With r2SCAN, we obtain for monoclinic K4Be3O5 (C2/c, monoclinic) a 3p-projected electron count per K site in the occupied bands of 5.9, a centroid of the occupied K 3p PDOS (E_VBM = 0) of -12.38 eV, a 2p-projected electron count per O site in the occupied bands of 5.1 and a centroid of the occupied O 2p PDOS (E_VBM = 0) of -1.44 eV.

With r2SCAN, we obtain for cubic Co2NbIn (Fm-3m, cubic) a 3d-projected electron count per Co site in the occupied bands of 7.8, an occupied Co 3d band centre relative to E_F of -1.97 eV, a 4d-projected electron count per Nb site in the occupied bands of 4.4, an occupied Nb 4d band centre relative to E_F of -2.65 eV, a 5s-projected electron count per In site in the occupied bands of 1.1 and an occupied In 5s band centre relative to E_F of -6.98 eV.